Calculated properties

| formula | space group | method | remark | E_form [eV/atom] |
|---|---|---|---|---|
| Li3Ga2 | R-3m | r2SCAN+D3(BJ) | doubtful: it includes the strain energy of another functional's geometry | -0.37 |
| trigonal NaYOS | P3m1 | LDA | doubtful: it includes the strain energy of another functional's geometry | -2.06 |